Simulation summary

We ran PBEsol on BaSrTi2O6 in Fm-3m (remark: doubtful: the cell and its end members may not have kept one structure) and found that its enthalpy of mixing ΔH_mix from the Pm-3m end members SrTiO3 and BaTiO3 is 7.574 meV per atom.